DFT results

## vacant O site in amorphous InGaZnO₄ (3 K/ps quench), simulation cell of 168 atoms, sample ID 5, Fermi level at the conduction band bottom, energies vs. ½O₂
r2SCAN meta-GGA results
remark: a learned potential made the glass; not checked against measurements
E_f at the most stable site (q = +2): 1.96 eV

## hydrogen interstitial defect in amorphous In-Ga-Zn oxide of metal composition In:Ga:Zn = 2:2:1, simulation cell of 168 atoms, sample ID 1, Fermi level at the conduction band bottom, energies vs. ½H₂
HSE06 (relaxed in HSE06) results
remark: a learned potential made the glass; not checked against measurements
E_f at the most stable site (q = +1): -0.92 eV
formation energy at the most stable site in charge state -1 (hydride only at charge -1): 0.81 eV

## an O vacancy in amorphous Ga2O3, 180-atom sample no. 2, Fermi level at the conduction band minimum, against ½O2
r2SCAN meta-GGA results
remark: a learned potential made the glass; not checked against measurements
E_f at the most stable site (q = +2): 2.96 eV
E_f at the most stable site (q = 0): 2.95 eV

## an O vacancy in amorphous In-Ga-Zn oxide (In:Ga:Zn = 3:1:2), 168-atom sample no. 3, Fermi level at the conduction band minimum, against ½O2
DD-PBE0 results
remark: a learned potential made the glass; not checked against measurements
E_f at the most stable site (q = +2): 2.52 eV
E_f at the most stable site (q = 0): 2.46 eV

## hydrogen interstitial defect in a-In-Ga-O, In/Ga = 1/5, simulation cell of 180 atoms, sample ID 1, Fermi level at the conduction band bottom, energies vs. ½H₂
HSE06 (relaxed in HSE06) results
remark: a learned potential made the glass; not checked against measurements
E_f at the most stable site (q = +1): -0.44 eV
formation energy at the most stable site in charge state -1 (hydride only at charge -1): 0.49 eV

## interstitial H in amorphous In-Ga oxide (In:Ga = 2:1), 180-atom sample no. 6, Fermi level at the conduction band minimum, against ½H2
HSE06 (relaxed in HSE06) results
remark: a learned potential made the glass; not checked against measurements
E_f at the most stable site (q = +1): -1.24 eV
formation energy at the most stable site in charge state -1 (hydride only at charge -1): 0.78 eV
ΔEf of OH adjacent to two trapped electrons at its lowest-energy site (q = -1): -0.25 eV

## hydrogen interstitial defect in amorphous In-Ga-Zn oxide of metal composition In:Ga:Zn = 1:1:2, simulation cell of 162 atoms, sample ID 2, Fermi level at the conduction band bottom, energies vs. ½H₂
HSE06 hybrid DFT results
remark: a learned potential made the glass; not checked against measurements
E_f at the most stable site (q = +1): -0.76 eV
formation energy at the most stable site in charge state -1 (hydride only at charge -1): 0.29 eV

## hydrogen interstitial defect in amorphous In-Ga-Zn oxide of metal composition In:Ga:Zn = 1:2:1, simulation cell of 171 atoms, sample ID 6, Fermi level at the conduction band bottom, energies vs. ½H₂
HISS results
remark: a learned potential made the glass; not checked against measurements
E_f at the most stable site (q = +1): -0.40 eV
formation energy at the most stable site in charge state -1 (hydride only at charge -1): 0.41 eV

## hydrogen interstitial defect in amorphous In-Ga-Zn oxide of metal composition In:Ga:Zn = 4:2:3, simulation cell of 168 atoms, sample ID 6, Fermi level at the conduction band bottom, energies vs. ½H₂
HSE06 hybrid DFT results
remark: a learned potential made the glass; not checked against measurements
E_f at the most stable site (q = +1): -1.12 eV
formation energy at the most stable site in charge state -1 (hydride only at charge -1): 0.71 eV

## interstitial H in amorphous Ga-Zn oxide (Ga:Zn = 5:1), 174-atom sample no. 5, Fermi level at the conduction band minimum, against ½H2
HISS results
remark: a learned potential made the glass; not checked against measurements
E_f at the most stable site (q = +1): 0.17 eV
formation energy at the most stable site in charge state -1 (hydride only at charge -1): -0.47 eV
ΔEf of OH adjacent to two trapped electrons at its lowest-energy site (q = -1): -0.53 eV

## interstitial H in amorphous In-Zn oxide (In:Zn = 5:1), 174-atom sample no. 4, Fermi level at the conduction band minimum, against ½H2
DD-PBE0 results
remark: a learned potential made the glass; not checked against measurements; includes a lasting rearrangement of the glass
ΔEf of OH adjacent to two trapped electrons at its lowest-energy site (q = -1): -0.45 eV

## an O vacancy in amorphous In-Ga-Zn oxide (In:Ga:Zn = 5:1:6), 162-atom sample no. 2, Fermi level at the conduction band minimum, against ½O2
r2SCAN meta-GGA results
remark: a learned potential made the glass; not checked against measurements
E_f at the most stable site (q = 0): 2.42 eV

## V_O in amorphous Ga-Zn-O (Ga:Zn = 1:5 at. ratio), simulation cell of 150 atoms, sample ID 7, Fermi level at the conduction band bottom, energies vs. ½O₂
DD-PBE0 results
remark: a learned potential made the glass; not checked against measurements; corrected for the glass's own relaxation
E_f at the most stable site (q = +2): 3.38 eV

## hydrogen interstitial defect in a-In-Ga-O, In/Ga = 1/2, simulation cell of 180 atoms, sample ID 7, Fermi level at the conduction band bottom, energies vs. ½H₂
DD-PBE0 results
remark: a learned potential made the glass; not checked against measurements
E_f at the most stable site (q = +1): -0.44 eV
formation energy at the most stable site in charge state -1 (hydride only at charge -1): 0.12 eV
ΔEf of OH adjacent to two trapped electrons at its lowest-energy site (q = -1): -0.24 eV

## hydrogen interstitial defect in amorphous In-Ga-Zn oxide of metal composition In:Ga:Zn = 2:1:1, simulation cell of 171 atoms, sample ID 1, Fermi level at the conduction band bottom, energies vs. ½H₂
HSE06 hybrid DFT results
remark: a learned potential made the glass; not checked against measurements; includes a lasting rearrangement of the glass
ΔEf of OH adjacent to two trapped electrons at its lowest-energy site (q = -1): 0.06 eV

## oxygen vacancy (V_O) in amorphous indium gallium zinc oxide with In:Ga:Zn = 2:3:1, simulation cell of 174 atoms, sample ID 4, Fermi level at the conduction band bottom, energies vs. ½O₂
r2SCAN meta-GGA results
remark: a learned potential made the glass; not checked against measurements; corrected for the glass's own relaxation
E_f at the most stable site (q = +2): 2.00 eV

## hydrogen interstitial defect in amorphous In-Ga-Zn oxide of metal composition In:Ga:Zn = 1:3:6, simulation cell of 154 atoms, sample ID 3, Fermi level at the conduction band bottom, energies vs. ½H₂
DD-PBE0 results
remark: a learned potential made the glass; not checked against measurements
E_f at the most stable site (q = +1): -0.27 eV
formation energy at the most stable site in charge state -1 (hydride only at charge -1): -0.06 eV
ΔEf of OH adjacent to two trapped electrons at its lowest-energy site (q = -1): 0.06 eV

## hydrogen interstitial defect in amorphous In-Ga-Zn oxide of metal composition In:Ga:Zn = 1:1:4, simulation cell of 156 atoms, sample ID 4, Fermi level at the conduction band bottom, energies vs. ½H₂
HISS results
remark: a learned potential made the glass; not checked against measurements; includes a lasting rearrangement of the glass
ΔEf of OH adjacent to two trapped electrons at its lowest-energy site (q = -1): -1.42 eV

## V_O in amorphous Ga-Zn-O (Ga:Zn = 1:2 at. ratio), simulation cell of 156 atoms, sample ID 2, Fermi level at the conduction band bottom, energies vs. ½O₂
r2SCAN meta-GGA results
remark: a learned potential made the glass; not checked against measurements
E_f at the most stable site (q = +2): 2.50 eV

## hydrogen interstitial defect in amorphous In-Ga-Zn oxide of metal composition In:Ga:Zn = 3:1:1, simulation cell of 168 atoms, sample ID 4, Fermi level at the conduction band bottom, energies vs. ½H₂
HSE06 (relaxed in HSE06) results
remark: a learned potential made the glass; not checked against measurements; includes a lasting rearrangement of the glass
ΔEf of OH adjacent to two trapped electrons at its lowest-energy site (q = -1): 0.63 eV

## hydrogen interstitial defect in a-In-Zn-O, In/Zn = 2/1, averaged over samples, Fermi level at EC, chemical potential from ½H₂
r2SCAN meta-GGA results
remark: a learned potential made the glass; not checked against measurements
E_f at the most stable site (q = +1): -1.70 eV
formation energy at the most stable site in charge state -1 (hydride only at charge -1): 1.04 eV

## hydrogen interstitial defect in amorphous In-Ga-Zn oxide of metal composition In:Ga:Zn = 2:1:3, simulation cell of 162 atoms, sample ID 6, Fermi level at the conduction band bottom, energies vs. ½H₂
HSE06 hybrid DFT results
remark: a learned potential made the glass; not checked against measurements; the trap may ionise in a larger cell; includes a lasting rearrangement of the glass
ΔEf of OH adjacent to two trapped electrons at its lowest-energy site (q = -1): 0.57 eV

## oxygen vacancy (V_O) in amorphous indium gallium zinc oxide with In:Ga:Zn = 10:1:1, simulation cell of 177 atoms, sample ID 7, Fermi level at the conduction band bottom, energies vs. ½O₂
HSE06 (relaxed in HSE06) results
remark: a learned potential made the glass; not checked against measurements
E_f at the most stable site (q = +2): 1.47 eV
E_f at the most stable site (q = 0): 2.05 eV

## V_O in amorphous In-Zn-O (In:Zn = 1:3 at. ratio), averaged over samples, Fermi level at EC, chemical potential from ½O₂
r2SCAN meta-GGA results
remark: a learned potential made the glass; not checked against measurements
E_f at the most stable site (q = +2): 1.53 eV
E_f at the most stable site (q = 0): 2.69 eV